Calculated properties

formula  space group  functional  remark  excess enthalpy over a mechanical mixture of P3m1 AgAlS<sub>2</sub> and P3m1 AgGaS<sub>2</sub> [meV/atom]
Ag<sub>3</sub>AlGa<sub>2</sub>S<sub>6</sub>  P31m, No. 157  rev-vdW-DF2  doubtful: it includes the strain energy of another functional's geometry  1.662